aqueous half-reaction [Fe(C2H9N2)(OH)(H2O)4]³⁺ + e⁻ ⇌ [Fe(C2H8N2)(H2O)4]²⁺ + H2O, ligand, in any protonation state: ethylenediamine / LC-ωPBE-D3(BJ)/SMD//B3LYP-D4 with no outer waters and a literature proton hydration energy (remark: the same calculation in ωB97M-V/SMD missed its lab check; the method's mean absolute error on like measurements is 0.44 V) / standard redox potential (vs. SHE): 1.43 V
aqueous half-reaction [Co(H2PO4)(H2O)5]²⁺ + e⁻ ⇌ [Co(H2PO4)(H2O)5]⁺, ligand, in any protonation state: phosphate / ωB97M-V/C-PCM//B3LYP-D4 with no outer waters and a literature proton hydration energy (remark: the same calculation in ωB97M-V/SMD missed its lab check) / standard redox potential (vs. SHE): 2.85 V